Computed values

formula & space group & system & functional & remark & result \\
\hline
Nb10LiGa7 & P1 & middle pair & MACE-MPA-0 (machine-learned potential) & doubtful: the cells may differ in a second way, such as a distortion that only some of them made, so their differences needn't come from the stated change & binding energy E_b of the defect pair (negative for attraction) 0.065 eV \\
Hg3Zn3Se4Te2 & Cm & - & MGGAC & - & calculated bandgap 1.09 eV \\
B5As3Sb2 & C2 & (100) slab, 3.9 Å film & PET-MAD-S 1.6 (machine-learned potential) & - & surface energy 1.54 J/m^2 \\
Cu2Al intermetallic & I41/amd & (001) slab, 22.2 Å film & PET-OMat-S (machine-learned potential) & - & surface energy 1.43 J/m^2 \\
CaCo4Sn6 & I-42m & (001) surface, 13.9 Å film & BLYP & doubtful: it includes the strain energy of another functional's geometry & surface energy 0.41 J/m^2 \\
strontium rhodium antimonide (Sr6RhSb2) & P-62m & (10-10) slab, 7.5 Å film & r2SCAN+SOC & - & near-Fermi-level density of states (DOS, window half-width ≈ 0.2 eV) 0.590 states/eV per atom \\
barium palladium phosphide (BaPdP) & - & (11-20)-cut slab, about 8 Å thick (on the ordered crystal's own axes) & BEEF-vdW & - & near-Fermi-level density of states (DOS, window half-width ≈ 0.2 eV) 0.757 states/eV per atom \\
BaSr2Cu intermetallic & R3m & hafnium-for-strontium substitution (Hf_Sr) (site 1 of 2), 1 in 14 & PBEsol & - & near-Fermi-level density of states (DOS, window half-width ≈ 0.4 eV) 1.083 states/eV per atom \\
nickel silver selenide (NiAgSe3) & C2/m & (010) slab, 17.3 Å film & PBEsol & - & surface energy 0.86 J/m^2 \\
ordered Mg0.125Cd0.5Zn0.375S & Pm & neutral vacancy on the sulfur sublattice (V_S) (site 5 of 8), 32-atom cell & SOGGA & - & calculated largest energy gap near the Fermi level 1.389 eV; calculated energy separation between the highest filled and lowest empty states 1.389 eV \\
ordered Cd0.5Hg0.5Se & Cm & (010) slab, 6.5 Å film & HISS & - & ionization energy 6.22 eV \\
platinum ruthenium nickel germanide (PtRu2NiGe4) & Pm & gold-for-ruthenium substitution (Au_Ru) (site 1 of 2), 12.5% Au & PBEsol & doubtful: the moment doesn't fit the electron count, so bands are partly filled on this k-mesh & net magnetic moment of the simulation cell (spin only) 0.850 μB; maximum atom-resolved spin moment 0.225 μB \\
ZrTi2SiO8 & Cmmm & neutral Si-on-Zr antisite, 48-atom cell & PBEsol & - & calculated largest energy gap near the Fermi level 1.668 eV; calculated energy separation between the highest filled and lowest empty states 1.668 eV \\
Ge6C & R3m & neutral carbon self-interstitial (C_i), 42-atom cell & r2SCAN & - & largest host-atom relaxation distance 0.886 Å \\
YCrO4F & C2/m & - & HSE06 & - & length of lattice vector a 9.212 Å; lattice constant b 7.148 Å; c lattice constant 6.629 Å \\
copper indium telluride (CuInTe2) & I-42d & tungsten-for-indium substitution (W_In), 25% W & r2SCAN & - & length of lattice vector a 6.197 Å; c lattice constant 12.35 Å; doped-site bond distance d_avg, averaged over the 4 nearest neighbours 2.637 Å; change in average atomic volume -2.201 % \\
Ti3Mo3Ru7 intermetallic & R3m & tungsten-for-molybdenum substitution (W_Mo) (next to 4 Mo and 12 Ru), 1 in 12 & HSE06 & - & substitutional energy -0.84 eV \\
Be12Mo & I4/mmm & neutral Be vacancy (12-fold site), 52-atom cell, Mo-rich & PBEsol & - & E_form 1.69 eV \\
calcium palladium antimonide (Ca2Pd6Sb) & C2/m & - & PBEsol & - & near-Fermi-level density of states (DOS, window half-width ≈ 0.2 eV) 0.467 states/eV per atom; G_Hill 34.13 GPa; Young's modulus (Voigt–Reuss–Hill average) 93.02 GPa; isotropic Poisson ratio (VRH) 0.363; polycrystalline longitudinal elastic wave velocity v_l 4.359 km/s; isotropic aggregate V_S 2.023 km/s \\
wolframite-type ScTaO4 & - & vanadium-for-scandium substitution, 1 in 4 & r2SCAN & - & substitutional energy 3.44 eV \\
Y4PtIn3 intermetallic & - & (110)-cut slab, about 10 Å thick (on the ordered crystal's own axes), with La for the outermost Y & r2SCAN & - & work function 2.65 eV \\
Nb2RhCo intermetallic & P4/mmm & neutral vacancy on the niobium sublattice (V_Nb), 32-atom cell, from the pure elements & HSE06 & doubtful: it includes the strain energy of another functional's geometry & E_form 1.49 eV \\
ordered GaTe0.5Se0.5 & C2/m & - & HSE06+D3(BJ) & - & electron effective mass m* 0.30 mₑ \\
Au5Ag2Zn5 & C2/m & Pd substituting for Au (next to 4 Ag, 2 Au and 6 Zn), 1 in 15 & r2SCAN & - & length of lattice vector a 11.88 Å; lattice constant b 3.870 Å; c lattice constant 9.310 Å; doped-site bond distance d_avg, averaged over the 12 nearest neighbours 2.789 Å; change in average atomic volume -0.529 % \\